Calculated properties

r²SCAN run on SrO (Fm-3m), (100) surface, 15.5 Å slab, relaxed in the 1×1 cell, cut between atomic planes 2.58 Å apart, with Sr and O outermost on both sides, for the O atom 0.06 Å below the outermost atom finished: out-of-plane displacement Δz from the bulk site (positive outward) = -0.09 Å, lateral displacement relative to the bulk-terminated position = 0.00 Å, QTAIM atomic charge = -1.54 e, minimum O-Sr distance = 2.487 Å